Simulation summary

We ran HSE06 on CdB2O4 (space group P21/c) and found that its computed energy band gap is 5.16 eV.

When KIBr2 (space group Pnma, no. 62) is calculated with HSE06, the computed energy band gap is 2.95 eV.